DFT results

formula, space group, system, method, remark, substitution energy [eV]
cubic palladium diselenide, -, "As_Se defect, on 1 of 16 sublattice sites", PBE, -, -0.27
Ca3Hg3As2P, "P3, #143", "Te_As defect (next to 6 Ca and 3 Hg), on 1 of 6 sublattice sites", PBE, -, -0.34
zirconium titanium nitride ZrTi2N3, "I4/mmm, #139", "Mo_Zr defect, on 1 of 5 sublattice sites", SCAN, doubtful: it includes the strain energy of another functional's geometry, 3.12
LiGaS2, I-42d, "Br substituting for S, 1 in 16", r2SCAN, doubtful: it includes the strain energy of another functional's geometry, 1.79
fcc iridium, "Fm-3m, #225", "Cu_Ir defect, on 1 of 27 sublattice sites", PBEsol, -, 0.78
sodium niobium oxide, "R3c, #161", "Hf_Nb defect, on 1 of 6 sublattice sites", PBE, doubtful, 0.60
ZrTa5C6, P-3m1, "N substituting for C (site 1 of 3), 1 in 24", PBEsol, -, -0.95
HfSeS, "P-3m1, #164", "I_Se defect (site 1 of 2), on 1 of 16 sublattice sites", PBE+D3(BJ), -, 0.18
sulvanite-type copper tantalum sulfide, -, "Co_Cu defect, on 1 of 12 sublattice sites", AM05, doubtful: it includes the strain energy of another functional's geometry, 0.64
InGaP2, R-3m, "O substituting for P, 1 in 14", PBEsol, doubtful: it includes the strain energy of another functional's geometry, -2.27
TiMoAl6, P4/mmm, "W substituting for Ti, under -1.2% of biaxial strain in the (001) plane, 1 in 4", r2SCAN, doubtful: it includes the strain energy of another functional's geometry, 1.07
ordered ZnS0.8Te0.2, "Cm, #8", "P_S defect (site 2 of 4), on 1 of 12 sublattice sites", TPSS, doubtful: it includes the strain energy of another functional's geometry, 1.79
In2PO5, "P-1, #2", "N_O defect (site 1 of 5), on 1 of 20 sublattice sites", r2SCAN, doubtful: it includes the strain energy of another functional's geometry, 4.52
TaMoSe4, P-6m2, "Bi substituting for Se (next to 3 Mo), 1 in 16", rev-vdW-DF2, -, 1.99
ordered Sn0.2Si0.8C, "P3m1, #156", "N_C defect (site 3 of 5), on 1 of 20 sublattice sites", PET-OMAD-S (machine-learned potential), -, -1.31
GaAl2N3, P3m1, "Sc substituting for Al (site 3 of 4), 1 in 16", PBEsol, -, 0.14